First-principles data

θ-alumina, defect pair of F on the O site and N on the O site, charge +1, spin 1/2, on the O site with 3 Al at a mean 1.83 Å and the O site with 3 Al at a mean 1.79 Å, about C1 symmetry, nucleus: F with 2 Al at 1.80 to 2.09 Å, part of the defect, 2.79 Å from the atom with the most spin by r2SCAN on HSE06 geometries (remark: in a test radical the isotropic part was over 25% off the all-electron value) -> Fermi contact hyperfine constant for ¹⁹F 5.83 MHz, anisotropic ¹⁹F hyperfine constant b (A∥ = a + 2b) 7.86 MHz
HfZrO$_{4}$ (HZO) (space group Pc), defect pair of F on the O site and Y on the Zr site, polar orthorhombic phase, Hf and Zr in alternate (001) planes, charge +1, spin 1/2, on the O site with 1 Hf and 2 Zr at a mean 2.11 Å, about C1 symmetry, nucleus: F with 1 Hf at 2.17 Å, 1 Y at 2.20 Å, 1 Zr at 2.27 Å and 1 O at 2.41 Å, part of the defect, 3.18 Å from the atom with the most spin by DD-PBE0 on HSE06 geometries (remark: a lower, rearranged state exists) -> Fermi contact hyperfine constant for ¹⁹F -0.62 MHz, anisotropic ¹⁹F hyperfine constant b (A∥ = a + 2b) 1.46 MHz, N↑ − N↓ in the atom's Voronoi cell -0.001 electrons
diamond cubic Si (space group Fd-3m), Te on Si's site next to interstitial F, charge 0, spin 1/2, about C3v symmetry, nucleus: F with 1 Si at 1.72 Å, part of the defect, 6.02 Å from the atom with the most spin by PBEsol on HSE06 geometries (remark: the cell is far too small for this state; sensitive to the k-mesh; in a test radical the isotropic part was over 25% off the all-electron value) -> Fermi contact hyperfine constant for ¹⁹F 29.5 MHz, anisotropic ¹⁹F hyperfine constant b (A∥ = a + 2b) 1.70 MHz